Calculated properties

Q: What does a mean-field microkinetic model on r2SCAN+rVV10//rev-vdW-DF2 (worse than guessing on published processes) give for thermal ALD of ruthenium films on the (0001) surface of ruthenium by successive exposures to [Ru(η4-C4H6)(η6-C6H5Et)], O$_2$ and NH$_3$ (doses: 10 Pa for 2 s then 100 Pa for 10 s then 100 Pa for 10 s, with 5 s purges, PhEt: ethylbenzene) (remark: this model missed its lab check; the precursor already loosens a ligand as it lands; the model has no sink for the precursor's carbon, so any that stays limits growth; no growth of Ru, with solid RuO2 favoured; that may be false, as this functional puts deposition too far uphill; the lack of growth may be false, as a ligand can't leave in the model)?
A: The net growth per cycle of ruthenium at a deposition temperature of 200 °C is 0.00 atoms/nm².